tetragonal PdSn3Y in I4mm | r²SCAN | avg. Bader vol. (Y) 20.0 Å3 | avg. Bader vol. (Pd) 23.4 Å3 | avg. Bader vol. (Sn) 27.5 Å3
Remeika phase Rh4Sn13Sr3 | r²SCAN | avg. Bader vol. (Sr) 18.6 Å3 | avg. Bader vol. (Rh) 21.8 Å3 | avg. Bader vol. (Sn) 25.9 Å3
orthorhombic Au3BiSi in Pmn21 | r²SCAN | avg. Bader vol. (Au) 23.6 Å3 | avg. Bader vol. (Si) 12.7 Å3 | avg. Bader vol. (Bi) 25.1 Å3
rhombohedral CoH6Tb in R-3m | r²SCAN | avg. Bader vol. (Tb) 15.1 Å3 | avg. Bader vol. (Co) 10.6 Å3 | avg. Bader vol. (H) 5.5 Å3
orthorhombic Ru2Th2Tl in Cmmm | r²SCAN | avg. Bader vol. (Th) 23.1 Å3 | avg. Bader vol. (Ru) 21.0 Å3 | avg. Bader vol. (Tl) 31.5 Å3
C7H8Cl3N4ORe in P-1 | r2SCAN+rVV10 | avg. Bader vol. (Re) 12.0 Å3 | avg. Bader vol. (C) 10.2 Å3 | avg. Bader vol. (O) 17.0 Å3 | avg. Bader vol. (N) 10.2 Å3 | avg. Bader vol. (H) 5.7 Å3 | avg. Bader vol. (Cl) 30.9 Å3
orthorhombic O8Se2Zr in Pnma | r²SCAN | avg. Bader vol. (Zr) 10.1 Å3 | avg. Bader vol. (Se) 8.0 Å3 | avg. Bader vol. (O) 14.8 Å3
monoclinic O12S3Sb2 in P21/c | r²SCAN | avg. Bader vol. (Sb) 17.9 Å3 | avg. Bader vol. (S) 3.5 Å3 | avg. Bader vol. (O) 16.0 Å3
hexagonal SrY2Zn6 in P6/mmm | r²SCAN | avg. Bader vol. (Sr) 18.5 Å3 | avg. Bader vol. (Y) 17.2 Å3 | avg. Bader vol. (Zn) 23.0 Å3
orthorhombic SnY2Zn2 in Cmmm | r²SCAN | avg. Bader vol. (Y) 17.2 Å3 | avg. Bader vol. (Zn) 21.4 Å3 | avg. Bader vol. (Sn) 34.6 Å3
monoclinic AuCl2IK4 in P2/m | r2SCAN+rVV10 | avg. Bader vol. (K) 21.9 Å3 | avg. Bader vol. (Au) 51.2 Å3 | avg. Bader vol. (I) 56.7 Å3 | avg. Bader vol. (Cl) 40.6 Å3
ScCuBi2 in P4/nmm | r²SCAN | avg. Bader vol. (Sc) 13.3 Å3 | avg. Bader vol. (Cu) 16.4 Å3 | avg. Bader vol. (Bi) 31.0 Å3